With OFR2, we obtain for a neutral Hf-on-Al antisite (13-fold site) in HfRh2Al5 [I4/mmm, No. 139] (40-atom cell, from the pure elements) (remark: doubtful: it includes the strain energy of another functional's geometry) a formation energy of 0.5 eV.
Calculations on a neutral Ni-on-Ta antisite in TaNiGe [P-62m, No. 189] (27-atom cell, from the pure elements) with PBEsol yield a formation energy of 0.4 eV.
With r2SCAN, we obtain for a neutral vacancy on the Ta sublattice in TaVFe4 [F-43m, No. 216] (24-atom cell, from the pure elements) (remark: doubtful) a formation energy of 2.7 eV.
With BEEF-vdW, we obtain for a neutral Sc-on-Co antisite in C15 ScCo2 (24-atom cell, Sc-rich) a formation energy of 0.7 eV.